Calculated properties

formula & space group & theory & K0 [GPa] \\
\hline
La2Sn3Bi3 & Pmmm & r2SCAN+rVV10 & 58 \\